Simulation summary

formula; space group; system; functional; remark; E_surf [J/m^2]
Hf2NbGa(110); #123; thickness t = 12.1 Å; WC; doubtful: it includes the strain energy of another functional's geometry; 1.96
In2SbBi(110); #122; thickness t = 7.0 Å; DFT (LDA); -; 0.51
SrCoNiP2(100); #119; thickness t = 5.7 Å; DFT-PBEsol; -; 1.23
Mg2TaPt3; P4/mmm; (101) surface, 11.1 Å film; HISS; doubtful: it includes the strain energy of another functional's geometry; 1.99
HgGa4P4Se(11-20); #160; thickness t = 5.8 Å; r2SCAN+SOC; doubtful: it includes the strain energy of another functional's geometry; 0.74
MgCd2Hg2S5; Imm2; (100) surface, 4.1 Å film; HSEsol; doubtful: it includes the strain energy of another functional's geometry; 0.34
Ca3Mg2Ag; P4/mmm; (110) surface, 7.9 Å film; DFT (LDA); doubtful: it includes the strain energy of another functional's geometry; 0.79
MnCo3(100); #139; thickness t = 6.9 Å; HSEsol; doubtful: it includes the strain energy of another functional's geometry; 1.70
Ag2CuIn4; C2/m; (001) surface, 5.4 Å film; r2SCAN+rVV10+SOC; doubtful: it includes the strain energy of another functional's geometry; 0.85
Sc3Zn2Ga(11-20); #164; thickness t = 7.0 Å; PET-MAD-S 1.6 (machine-learned potential); -; 1.42
Cu2GeS2Se(010); #44; thickness t = 22.4 Å; DFT-r2SCAN; -; 0.41
CaAuZn3(110); #63; thickness t = 15.3 Å; vdW-DF3-opt2; doubtful: it includes the strain energy of another functional's geometry; 0.88
YSeF(101); #129; thickness t = 10.1 Å; HSEsol; doubtful: it includes the strain energy of another functional's geometry; 0.90
CaTi2Ir3(110); #123; thickness t = 8.6 Å; DFT-PBEsol; -; 1.92
AgGeSiP3(010); #8; thickness t = 5.6 Å; DFT-HSE06; doubtful: it includes the strain energy of another functional's geometry; 0.72
RhNi3Al4; P4/mmm; (110) surface, 8.2 Å film; HSEsol; doubtful: it includes the strain energy of another functional's geometry; 2.00